First-principles data

Formula & Space group & Theory & Average bond length from Te to its 6 closest atoms [Å] \\
\hline
YSc2In3Te6 & C2/m & DFT-r2SCAN & 3.193 \\
Li2YSbTe4 & P2/m & DFT-r2SCAN & 3.070 \\